Simulation summary

| Formula | Space group | Method | Enthalpy of mixing ΔH<sub>mix</sub> from the F-43m end members ZnTe and HgTe [meV/atom] |
|---|---|---|---|
| ZnHgTe2 | P-4m2 | GGA-PBE | 13.15 |